Simulation summary

[HSE06] Pt on Si's site near the interface of pseudomorphic Si0.75Ge0.25 on Si(001), 1.9 Å into the Si from interface 1, at a site bonded to 4 Si (remark: one site in one model; one charge is only metastable): defect transition level above the valence band of Si0.75Ge0.25 for charge +2 → +1, without lattice relaxation after the transition = -0.06 eV, E_relax after vertical transition (+2 → +1) = 0.13 eV, defect transition level above the valence band of Si0.75Ge0.25 for charge +1 → +2, without lattice relaxation after the transition = -0.28 eV, E_relax after vertical transition (+1 → +2) = 0.09 eV, mass-weighted displacement ΔQ between charge states +2 and +1 = 2.3 amu^½ Å
[HSE06] a Ge vacancy near the interface of HfO2/SiO2 on Si0.75Ge0.25(001) strained to Si, 3.1 Å into the Si0.75Ge0.25 from interface 4, the lower (001) face of Si0.75Ge0.25 against SiO2, at a site bonded to 2 Ge + 2 Si (remark: one site in one model; not converged with the cell's size; this method missed its lab check): defect transition level above the valence band of Si0.75Ge0.25 for charge -1 → -2, without lattice relaxation after the transition = 0.89 eV, E_relax after vertical transition (-1 → -2) = 0.23 eV, defect transition level above the valence band of Si0.75Ge0.25 for charge -2 → -1, without lattice relaxation after the transition = 0.40 eV, E_relax after vertical transition (-2 → -1) = 0.27 eV, mass-weighted displacement ΔQ between charge states -1 and -2 = 4.8 amu^½ Å
[HSE06] vacant O site near the interface of SiO2 on the (110) surface of Si0.75Ge0.25 strained to Si, 0.3 Å into the amorphous SiO2 from interface 1, at a site bonded to 2 Si (remark: one site in one model; one charge is only metastable; includes a wider rearrangement of the stack; this method missed its lab check): defect transition level above the valence band of Si0.75Ge0.25 for charge -1 → -2, without lattice relaxation after the transition = 1.25 eV, E_relax after vertical transition (-1 → -2) = 0.28 eV, defect transition level above the valence band of Si0.75Ge0.25 for charge -2 → -1, without lattice relaxation after the transition = 0.57 eV, E_relax after vertical transition (-2 → -1) = 0.39 eV, mass-weighted displacement ΔQ between charge states -1 and -2 = 3.0 amu^½ Å